r2SCAN+rVV10 predicts that the (031) surface of CuMgInTe3 (C2221) has a surface energy of 0.5 J m⁻².

r2SCAN gives Al9Ni2Rb (0001) (#191) (without spin polarization) a surface energy of 1.1 J m⁻².

r2SCAN+rVV10 predicts that BaO2Y2 (103) (#139) has a surface energy of 0.7 J m⁻².

r2SCAN+rVV10 predicts that spinel Lu2MgSe4 (100) has a surface energy of 0.7 J m⁻².